Simulation summary

1. VAu3Se4 (P-43m), +0.75% isotropic strain within the (110) plane: HSE06 computed bandgap 1.21 eV
2. BaIrRhB2 (F222): r2SCAN computed bandgap 0.00 eV